Simulation summary

When an O atom (bonded to 1 Ga and 2 Zn at 1.80 to 1.97 Å) in a-InGaZnO4 (cooling rate 270 K/ps) (pristine structure from quench run 3) is calculated with LAK on r2SCAN geometries (remark: such values missed their lab check; a learned potential made the glass), the ¹⁷O quadrupole coupling constant (C_Q) is 3.64 MHz.
When the reaction O-H* + Hf(NMe2)4 → O-Hf(NMe2)3* + HNMe2 (Hf(NMe2)4 = tetrakis(dimethylamido)hafnium) at a full inhibitor layer of dichlorodimethylsilane (bound by SiMe2Cl2 + H* → SiC2H6Cl* + HCl; 2.8 per nm²) on a-SiO2 with a surface OH coverage of 4.1 per nm² (1.45 nm² supercell) is calculated with r2SCAN+rVV10 (remark: not checked against measurements; one patch of a glass that a learned potential made; the slab has a lower form), the adsorbed-product state energy with respect to the isolated reactants is -1.33 eV and the reaction energy including product desorption, relative to the separated reactants is -0.91 eV.
When the reaction Ru(tmm)(CO)3* + O* → Ru(tmm)(CO)2* + CO2* on Ru(0001) precovered with 5.0 O per nm² (1.59 nm² cell, tmm: trimethylenemethane) is calculated with optB88-vdW//rev-vdW-DF2 (remark: the same calculation in rev-vdW-DF2 missed its lab check on clean surfaces' barriers), the activation barrier with respect to the separately adsorbed reactants is 1.32 eV.
When gaseous GaMe2(dmae) (name: (2-dimethylaminoethoxo)dimethylgallium) is calculated with binary-encounter-Bethe (BEB) theory on Hartree-Fock orbitals with an ωB97M-V threshold (remark: not checked against measurements), the total electron-impact ionization cross section at 10 eV is 0.268 Å², the total electron-impact ionization cross section at 12 eV is 0.803 Å², the total electron-impact ionization cross section at 15 eV is 2.36 Å², the total electron-impact ionization cross section at 20 eV is 6.89 Å², the total electron-impact ionization cross section at 30 eV is 14.0 Å² and the total electron-impact ionization cross section at 50 eV is 20.5 Å².
We ran HSE06 ΔSCF on r2SCAN+rVV10 geometries on a surface Hf atom (bonded to 6 O, and to I of the adsorbate; 1.8 Å below the adsorbate-free surface's top heavy atom) beside the adsorbed product of the step O-H* + O-HfI3* → (O)2HfI2* + HI (earlier: HfI4 binds at O-H and loses I as HI) on hydroxylated monoclinic HfO2(-111) surface (2.3 terminal OH/nm², 2.3 bridging OH/nm²) (adsorption density 0.76 nm⁻²) (remark: its lab check passed, but had no case like this; its calibration, in a metal, may not carry over; the product may have lower forms; less sure for a transition metal in a compound) and found that its Hf 4f7/2 core-level binding energy (CLBE, from the surface's pre-adsorption vacuum level, aligned to one measured peak) is 21.37 eV.
When Si3H8(ads) → SiH3SiHSiH3(ads) + H(ads) on TiSi2(111) (C54 phase, Si termination, Cl precoverage 10.3 nm⁻²) (surface cell area 1.36 nm²) is calculated with r2SCAN+rVV10//rev-vdW-DF2 (remark: the same calculation in rev-vdW-DF2 missed its lab check on clean surfaces' barriers; the surface itself rearranges; the layer rearranges into a lower form than its reference; an adsorbed state may be short-lived; the layer rearranges into a higher form than its reference, and a lower one may exist; the layer has a lower arrangement that the search missed; counts from the reactant's rearranged layer; the top may be too high, as its layer is in a higher form than the reactant's; may include a further rebuilding of the surface), the reverse activation barrier from the separately adsorbed products is 2.00 eV.
We ran ωB97X-D3(BJ) on gaseous AlCl2(NiPr2) (name: dichloro(diisopropylamido)aluminium) and found that its Al partial atomic charge (Hirshfeld) is 0.53 e, its Hirshfeld partial charge on each chlorine atom is -0.20 e and its Hirshfeld charge on the diisopropylamido ligand is -0.13 e.
We ran transition-state theory with Eckart tunneling on PBE0-D3(BJ)//ωB97X-D3(BJ) on the gas-phase oxidative addition Rh(acac) + N2H4 → Rh(acac)(NH2)2 (acac: acetylacetonate) (remark: the same calculation in ωB97M-V missed its lab check on rates; a ground state's spin is unsure; may be far slower at low pressure) and found that its log10 of the bimolecular rate constant in cm³/(molecule·s) at 100 °C (high-pressure limit) is -15.2, its log10 of the bimolecular rate constant in cm³/(molecule·s) at 200 °C (high-pressure limit) is -15.0, its log10 of the bimolecular rate constant in cm³/(molecule·s) at 300 °C (high-pressure limit) is -14.8 and its log10 of the bimolecular rate constant in cm³/(molecule·s) at 400 °C (high-pressure limit) is -14.7.
We ran LC-ωPBE-D3(BJ)/SMD//B3LYP-D4 on Si–O bond cleavage in Si(OH)3-OSi(OH)3 (a cluster model of SiO2) by OH⁻ in aqueous solution (3 extra explicit H2O, [etchant] = 1 M, associative pathway) (remark: this method missed its lab check) and found that its activation free energy at 25 °C (largest rise from the reactants or any earlier minimum) is 45.3 kJ/mol and its lg(k/s⁻¹) per bond from Eyring theory at 25 °C and c(etchant) = 1 mol/L is 4.8.
When the gas-phase reaction AlMe2(OEt) → AlMe2 + OEt is calculated with a collision-limit estimate on r2SCAN-D4//PBE0-D3(BJ) (remark: not checked against measurements), the upper bound on log10(k∞/s⁻¹) at 200 °C is -31.5, the upper bound on log10(k∞/s⁻¹) at 300 °C is -22.6 and the upper bound on log10(k∞/s⁻¹) at 400 °C is -16.4.
When vanadium on the Be site in wurtzite BeO (space group P63mc) is calculated with r2SCAN with HSE06 band edges (remark: less sure for a partly filled d or f shell; an unsure finite-size correction; the host's gap may be too narrow; this method missed its lab check), the triple donor level (3+/2+) above Ev is 1.09 eV and the triple donor level (3+/2+) below Ec is 8.47 eV.
When polar orthorhombic (Pca21) Hf0.5Zr0.5O2 with Al on 6.25% of the cation sites and compensating vacancies on 1.56% of the O sites ((001) film at -1% biaxial strain, one quasi-random Hf15Zr15Al2O63 cell, uniform polarization reversal through the tetragonal structure) is calculated with r2SCAN+rVV10 (remark: the tetragonal structure is distorted), the saddle-point volume per cation site is 32.84 Å3 and the calculated energy band gap (at the transition state) is 4.11 eV.
When interfacial S in the Ir(111)/SiO2(0001) coincidence interface (crystalline SiO2, α-quartz structure, O-terminated) (Γ = 1/0.83 atoms/nm², 13:4 interface supercell, twisted by 13.9°, SiO2 lattice strained -0.4% and -0.4%) is calculated with DFT-PBEsol (remark: not checked against measurements; an idealized interface, with no sites tried inside the SiO2; the partner has distorted), the segregation energy at the most stable site, relative to a substitutional site in bulk Ir (negative = favorable segregation) is -2.77 eV.
When C on O's site next to interstitial H in beta-Ga2O3 (space group C2/m) (charge +1, at a 3-fold site of O, C1 symmetry) is calculated with DFT-r2SCAN, the length of the H–O bond at the defect center in a supercell of 80 lattice sites with single-k-point sampling is 1.043 Å, the H···O separation between the defect's hydrogen atom and the nearest acceptor it points towards in the 80-site cell with a single k-point is 1.449 Å, the length of the C–O bond at the defect center in a supercell of 80 lattice sites with single-k-point sampling is 1.615 Å and the net spin magnetic moment is 0 Bohr magnetons.
We ran LAK on r2SCAN geometries on an O atom (bonded to 3 In and 1 Ga; 3.33 Å from the defect) at an O vacancy (charge 0; the missing O was bonded to 2 In and 2 Zn; nearest metals In at 1.7 Å, In at 2.2 Å, Zn at 2.2 Å, Zn at 2.6 Å and In at 3.4 Å) in amorphous indium gallium zinc oxide with an atomic ratio of In:Ga:Zn = 4:2:3 (remark: such values missed their lab check; a learned potential made the glass) and found that its ¹⁷O quadrupole coupling constant (C_Q) is 2.23 MHz.
We ran r2SCAN with semicore states on an O atom (bonded to 1 In, 1 Ga and 2 Zn at 1.85 to 2.39 Å) in amorphous indium gallium zinc oxide with an atomic ratio of In:Ga:Zn = 3:1:2 (pristine structure from quench run 3) (remark: such values missed their lab check; a learned potential made the glass) and found that its ¹⁷O quadrupole coupling constant (C_Q) is -3.82 MHz.
When (111) cleavage with Ti replacing Al atoms at the fracture plane in Al (space group Fm-3m) (titanium sheet concentration 3.63/nm², equivalent to 1 in every 4 primitive planar cells, neutral supercell, split at an interlayer distance of 2.30 Å) is calculated with PBEsol on rescaled r2SCAN geometries (remark: not checked against measurements; may be of another magnetic state), the energy per unit cross-sectional area to cleave into two relaxed surfaces is 2.19 J/m².
We ran DFT-HSE06 on N on the O site paired with C on the O site in corundum (Al2O3) (charge +2, spin 1/2, about C1 symmetry, nucleus: O with 4 Al at 1.84 to 1.96 Å, 2.64 Å from the atom with the most spin) and found that its oxygen-17 hyperfine interaction tensor eigenvalue closest to zero is -6.80 MHz, its principal component of A(¹⁷O) with the second-largest magnitude is -6.95 MHz, its largest-magnitude principal value of the ¹⁷O hyperfine tensor is -19.7 MHz and its core-polarisation term of the isotropic ¹⁷O HFCC is 3.13 MHz.
When the As interstitial in zinc blende SiC is calculated with DD-RSH-CAM (remark: a lower state may be missing; a less sure level; the guest may have taken a host atom's site; this method missed its lab check on levels), the PL FWHM (300 K, hole capture, initial charge +1) is 0.53 eV.
We ran ωB97M-V//PBE0-D3(BJ) on the gas-phase reaction Ti(C5Me5)(OH)3 → Ti(C5Me5)(OH)2 + OH (remark: not checked against measurements) and found that its reaction enthalpy for bond cleavage at 298 K is 396.3 kJ/mol, its reaction free energy at 298 K and 1 bar is 344 kJ/mol, its reaction free energy at 500 K and 1 bar is 310 kJ/mol and its reaction free energy at 700 K and 1 bar is 276 kJ/mol.
When Y on the Ga site in zinc blende GaP (charge-neutral) is calculated with r2SCAN + T-matrix and Boltzmann transport (remark: this method missed its lab check), the phonon thermal conductivity at 300 K and a defect density of 1 × 10¹⁷ cm⁻³ is 102 W/(m K), the phononic thermal conductivity at 300 K with 1 × 10¹⁸ defects per cubic centimeter is 89.9 W/(m K), the lattice thermal conductivity at 300 K for a defect concentration of 1 × 10¹⁹ cm⁻³ is 62.5 W/(m K), the lattice thermal conductivity κL (300 K, 1e20 defects/cm³) is 33.3 W/(m K) and the lattice thermal conductivity (LTC) with 1 × 10^21 defects/cm^3 at T = 300 K is 14.3 W/(m K).
When interstitial P in HfSiO4 (space group I41/amd) is calculated with r2SCAN with HSE06 band edges (remark: a lower state may be missing; a charge may not be stable; a further charge may be stable; the carriers may be the host's own), the lowest stable defect charge state is -5 e.
We ran ωB97X-D3(BJ) on gaseous Hf(NH2)4⁺ (doublet, cation of: tetraamidohafnium) and found that its ZPE is 2.668 eV.
When HfCl4 adsorbed on a full inhibitor layer of acetic acid (bound by AcOH → C2H3O2* + ½ H2; 6.8 per nm²), less one molecule per cell, on bare Co(0001) slab (1.47 nm² supercell) is calculated with r2SCAN+rVV10 (remark: not checked against measurements; the inhibitors move aside, over an unknown barrier), the adsorption energy for molecular (undissociated) adsorption, negative if favorable is -2.28 eV.